First-principles data

Q: What does DD-PBE0 on HSE06 geometries give for a Ga dopant on a Zr site paired with a N dopant on an O site in monoclinic ZrO2 (charge -1, spin 1/2, on the O site with 3 Zr at a mean 2.09 Å, about C1 symmetry, nucleus: Zr with 6 O at 2.05 to 2.30 Å and 1 N at 2.21 Å, 2.21 Å from the atom with the most spin) (remark: this charge is never the stable one; the isotropic part is numerically unsure by about 3 MHz; the isotropic part lacks core polarization)?
A: The ⁹¹Zr isotropic hyperfine coupling constant is 13.2 MHz.

Q: What does DD-PBE0 on HSE06 geometries give for an Al dopant on a Zr site paired with a Ti dopant on a Hf site in HfZrO4 (Pc, no. 7) (polar orthorhombic phase, Hf and Zr in alternate (001) planes, charge -2, spin 1/2, about C1 symmetry, nucleus: Zr with 7 O at 2.05 to 2.23 Å, 3.4 Å from the atom with the most spin) (remark: hardly checked against measurements for such a metal; the isotropic part is numerically unsure by about 3 MHz; the isotropic part lacks core polarization)?
A: The ⁹¹Zr isotropic hyperfine coupling constant is -6.57 MHz.